DFT results

r2SCAN gives an As vacancy with added NH near the interface of Al2O3 on As-terminated In0.5Ga0.5As(001) (1.1 Å into the In0.5Ga0.5As from interface 1, the upper As-terminated (001) face of In0.5Ga0.5As against Al2O3) (remark: one site in one model; shallow levels aren't counted) a stable charge across the gap of In0.5Ga0.5As of 1 e.